First-principles data

Crystal  Case  Method  Remark  Result
initially bare amorphous HfO2, then modified (O replaced by 2 F: 2.5 per nm²)  recoil ejection of HfF from the surface, kick along the outward normal to the group HfF as a whole, which has 2 Hf-O and 2 Hf-F bonds to the surface and whose Hf lies 1.83 Å below the highest atom, 1.19 nm² cell at 0 K, one trajectory after a recoil of 17.18 eV, the departing fragment being the kicked atoms with any ligands that hung on them, less any that have broken away  r2SCAN molecular dynamics  a learned potential made the glass  rise of the departing fragment (at 14.13 fs) 0.57 Å; rise of the departing fragment (at 28.4 fs) 1.07 Å; rise of the departing fragment (at 44.56 fs) 1.54 Å; rise of the departing fragment (at 66.74 fs) 2.02 Å; rise of the departing fragment (at 92.2 fs) 2.51 Å; rise of the departing fragment (at 120.94 fs) 3.05 Å
Si(100)-(2×1):H surface (one H per dimer atom) after substitution of Br for H at 1.7 sites/nm²  recoil ejection of SiBr from the surface, kick along the outward normal to the group SiBr as a whole, which has 3 Si-Si bonds to the surface and whose Si lies 2.08 Å below the highest atom, 1.18 nm² cell at 0 K, one trajectory after a recoil of 19.06 eV, the departing fragment being the kicked atoms with any ligands that hung on them, less any that have broken away  r2SCAN molecular dynamics  -  rise of the departing fragment (at 72.09 fs) 3.52 Å; rise of the departing fragment (at 85.89 fs) 4.07 Å; rise of the departing fragment (at 98.18 fs) 4.55 Å